Simulation summary

Crystal, Case, Method, Remark, Result
"Si-H bond of Si(SiH3)F2-H, a cluster model of Si, cleaved in water by HF with H3O⁺", "3 additional explicit water molecules, 1 M preassociated etchant, associative pathway", PBE0-D3(BJ)/SMD//B3LYP-D4, this method missed its lab check, "Gibbs energy of the reactant complex relative to the separated reactants (25 °C) 35.0 kJ/mol; Gibbs energy of the intermediate relative to the separated reactants (adduct, 25 °C) 43.2 kJ/mol; Gibbs energy of the second transition state relative to the separated reactants (Si-H breaks and H transfer, 25 °C) 65.0 kJ/mol; Gibbs energy of the product complex relative to the separated reactants (25 °C) -63.6 kJ/mol"
additional bismuth atom in the amorphous Ni55W45 matrix, "initially placed in the largest voids and relaxed, averaged over sites", RPBE on r2SCAN geometries, the same calculation in r2SCAN missed its lab check; a learned potential made the glass; other atoms move most in some hops; single hops understate the barrier to diffusion, barrier of the easiest single hop 1.77 eV
gas-phase ligand exchange Cp2MoH2 + SiCl4 → Cp2Mo(H)Cl + SiHCl3, -, ωB97M-V//ωB97X-D3(BJ), not checked against measurements, "activation enthalpy at 298 K (from separated reactants, singlet path) 136.4 kJ/mol"
"substrate-free cubic CeO2 film (Fm-3m fluorite phase, (111) orientation, 6 cation layers)", dopants in the surface cation layer: 1 Hf for Ce in a bare 1×2 cell of 102 Å², one-shot HSE06 on r2SCAN+rVV10 orbitals and geometries, not checked against measurements; the k-mesh can miss a band edge, ionisation energy (face near the dopants) 7.04 eV; ionisation energy (far face) 7.01 eV
gallium nitride (GaN), "Al-on-Ga substitution adjacent to a native N interstitial, charge +1, Cs symmetry, local vibrational mode: the highest of 6, mainly a stretch of N-N", RPBE at r2SCAN's lattice, -, harmonic wavenumber 1479 cm-1
CH3 adsorbed on Ru(0001) precovered with 1.3 hfac per nm², "1.59 nm² cell, hfac: hexafluoroacetylacetonate", rev-vdW-DF2, this method missed its lab check on clean surfaces, adsorption energy (negative if bound) -2.55 eV
A-type lanthanum oxide, "Hf-on-La substitution adjacent to a N-on-O substitution, charge state 0, on a 4-coordinated O site, C_3v site symmetry", DFT-r2SCAN, -, bond length N-Hf (at the defect) 1.961 Å; net spin moment 0 μB
reaction MoH2(EtCp)2* → MoH(EtCp)2* + H* on Mo(110) precovered with 9.1 CO per nm², surface cell area 1.75 nm², harmonic transition-state theory on optB88-vdW//rev-vdW-DF2, "the same calculation in rev-vdW-DF2 missed its lab check on clean surfaces' barriers; an adsorbate's ring lies on the surface, and has nearly left its metal; an adsorbed state may be short-lived; may be too fast, as any rise to the separated fragments isn't counted", log10 of the forward rate constant in s⁻¹ (200 °C) 9.9; log10 of the forward rate constant in s⁻¹ (300 °C) 10.5; log10 of the forward rate constant in s⁻¹ (400 °C) 10.9
bare Rh(111), "band of the scissor of CH2 bonded to C and Zn (one mode per cell) at the reacting site after the step ZnEt2 → ZnEt* + Et*, 1.0 nm² cell", r2SCAN+rVV10, such values missed their lab check in r2SCAN+rVV10; the product may have lower forms, harmonic wavenumber 1436 cm-1
chlorine adatom on Si-terminated WSi2(112) (tetragonal) bearing 8.0 preadsorbed chlorine atoms per square nanometre, surface cell area 1.24 nm², optB88-vdW//rev-vdW-DF2, the same calculation in rev-vdW-DF2 missed its lab check on clean surfaces; the surface itself rearranges; the layer rearranges into a lower form than its reference; the layer has a lower arrangement that the search missed; may include a further rebuilding of the surface, adsorption energy (negative if bound) -2.96 eV
amorphous In-Ga-Zn oxide (In:Ga:Zn = 4:1:1), "In atom (neighbours O at 2.12, 2.14, 2.18, 2.21 and 2.25 Å; nearest metal In at 3.27 Å; 4.9 Å from the defect) at an O vacancy (charge +1; the missing O was bonded to 2 In, 1 Ga and 1 Zn; nearest metals Zn at 1.9 Å, Ga at 2.0 Å, In at 2.5 Å, In at 2.7 Å and Ga at 3.2 Å)", HSE06 on r2SCAN geometries, a learned potential made the glass; the structure isn't a minimum in HSE06; this form is never the stable one in HSE06, net s spin on the atom (in its PAW sphere) 0.001 electrons; net p spin on the atom (in its PAW sphere) 0.001 electrons; net d spin on the atom (in its PAW sphere) 0.000 electrons
"α-Al2O3 (0001), clean surface", "ligand transfer O* + Hacnac → O-H* + acnac* (acnac = 4-iminopent-2-en-2-olate), which hands acnac to a top Al atom (originally bonded to 3 O), 1.37 nm² surface cell", transition-state theory on RPBE//r2SCAN+rVV10, not checked against measurements, "log10 of the rate constant of crossing the barrier in s⁻¹ (from the adsorbed state, 150 °C) 6.9; log10 of the rate constant of crossing the barrier in s⁻¹ (from the adsorbed state, 250 °C) 8.0; log10 of the rate constant of crossing the barrier in s⁻¹ (from the adsorbed state, 350 °C) 8.8"